Calculated properties

## AgCuF6 (No. 149), under +1.2% shear between [1-100] and [0001]
DFT (PBEsol) results
reflectance at 589 nm: 56.63 %
real part of the complex refractive index at 589 nm: 1.386
optical constant k at λ = 589 nm: 2.662
real part of the complex refractive index at 193 nm: 0.927
optical constant k at λ = 193 nm: 0.137

## VSi2 (Pnma)
r2SCAN meta-GGA results
reflectance at 589 nm: 43.67 %
real part of the complex refractive index at 589 nm: 4.189
optical constant k at λ = 589 nm: 1.678
real part of the complex refractive index at 193 nm: 2.272
optical constant k at λ = 193 nm: 3.845
measured: VSi2 (P6222): refractive index 3.849

## W3Pb (Pm-3n), +1% biaxial strain in the (111) plane
r2SCAN meta-GGA results
reflectance at 589 nm: 54.92 %
real part of the complex refractive index at 589 nm: 4.556
optical constant k at λ = 589 nm: 3.092
real part of the complex refractive index at 193 nm: 1.892
optical constant k at λ = 193 nm: 2.337

## Ti4N3 (No. 139), at 10 GPa
v2-sregTM results
reflectance at 589 nm: 55.61 %
real part of the complex refractive index at 589 nm: 2.599
optical constant k at λ = 589 nm: 3.235
real part of the complex refractive index at 193 nm: 2.052
optical constant k at λ = 193 nm: 1.759

## Ag3CuBr8 (No. 166)
OFR2 results
reflectance at 589 nm: 32.83 %
real part of the complex refractive index at 589 nm: 1.054
optical constant k at λ = 589 nm: 1.435
real part of the complex refractive index at 193 nm: 2.223
optical constant k at λ = 193 nm: 0.817

## SnGeP2 (No. 122)
r2SCAN meta-GGA results
reflectance at 589 nm: 49.56 %
real part of the complex refractive index at 589 nm: 3.238
optical constant k at λ = 589 nm: 2.778
real part of the complex refractive index at 193 nm: 1.110
optical constant k at λ = 193 nm: 2.413

## CdSc2HfO6 (No. 187)
r2SCAN meta-GGA results
reflectance at 589 nm: 11.87 %
real part of the complex refractive index at 589 nm: 2.050
optical constant k at λ = 589 nm: 0.032
real part of the complex refractive index at 193 nm: 2.422
optical constant k at λ = 193 nm: 1.014

## GeCl3 (No. 148), at 1 GPa
evGW0@r²SCAN results
remark: doubtful: the result may owe much to the strain of another method's geometry
reflectance at 589 nm: 6.865 %
real part of the complex refractive index at 589 nm: 1.710
real part of the complex refractive index at 193 nm: 2.017
optical constant k at λ = 193 nm: 0.000

## Zr2AuGa3 (R-3m)
DFT (PBEsol) results
reflectance at 589 nm: 47.63 %
real part of the complex refractive index at 589 nm: 3.498
optical constant k at λ = 589 nm: 2.546
real part of the complex refractive index at 193 nm: 1.249
optical constant k at λ = 193 nm: 2.465

## V2O5 (No. 62)
r2SCAN meta-GGA results
remark: doubtful: two programs disagree under PBEsol
reflectance at 589 nm: 20.27 %
real part of the complex refractive index at 589 nm: 2.638
real part of the complex refractive index at 193 nm: 2.041
optical constant k at λ = 193 nm: 1.501
measured: V2O5 (Pmmn): refractive index 2.42

## Hf2S2SeTe (No. 11)
BEEF-vdW results
reflectance at 589 nm: 43.34 %
real part of the complex refractive index at 589 nm: 3.153
optical constant k at λ = 589 nm: 2.239
real part of the complex refractive index at 193 nm: 2.125
optical constant k at λ = 193 nm: 1.984

## Ta4NbGa3 (No. 139)
DFT-LDA results
reflectance at 589 nm: 53.80 %
real part of the complex refractive index at 589 nm: 3.195
real part of the complex refractive index at 193 nm: 1.719
optical constant k at λ = 193 nm: 2.370